Calculated properties

Formula & Space group & Theory & Computed smallest direct gap [eV] \\
\hline
Al3P2Sb & I-4m2 & DFT (LDA) & 1.109 \\